Computed values

Crystal & Symmetry & Method & Calculated band gap E_g [eV] \\
\hline
LaBiOTe2 & R-3m & HSE06 & 1.7 \\
CrV2I6 & No. 12 & HSE06 & 2.0 \\
CsTlIn2Te4 & No. 97 & HSE06 & 2.1 \\
Lu3Os8B6 & Fmmm & r2SCAN & 0.0 \\
K2LiCuTe2 & No. 115 & HSE06 & 2.2 \\
NpBe2Si2 & No. 12 & r2SCAN & 0.0 \\
Li2GaAlO4 & C2/m & HSE06 & 6.7 \\
Au3O2(CO3) & No. 2 & HSE06 & 1.6 \\
K2FeS2F & No. 164 & r2SCAN & 0.2 \\
YbMg2Sb2 & No. 164 & HSE06 & 0.8 \\
Cs2Zn3S4 & No. 132 & HSE06 & 3.4 \\
LiPbIrF6 & P312 & r2SCAN & 2.4 \\
Ba3Pt3F16 & P-1 & GW (G0W0@HSE06) & 5.5 \\
Ag3AuP6 & No. 2 & r2SCAN & 0.5 \\
RbBi2F7 & P-3m1 & HSE06 & 6.2 \\
CsK2Sc(PO4)2 & P-3m1 & DD-r2SCANH with spin-orbit coupling & 8.4 \\
LiBN2H6 & No. 1 & HSE06 & 5.9 \\
Rb4CaBr6 & No. 167 & r2SCAN+rVV10 & 4.9 \\
AgBiF4 & I41/amd & HSE06 & 4.8 \\
AgSc2S3Cl & P3m1 & r2SCAN+rVV10 & 0.1 \\
Mo3B2Se9 & No. 189 & HSE06 & 1.2 \\
K2Hg5Cl12 & No. 216 & HSE06 & 2.5 \\
CsKTeI4 & No. 2 & r2SCAN & 1.7 \\
strontium oxychloride & No. 186 & r2SCAN+rVV10 & 5.3 \\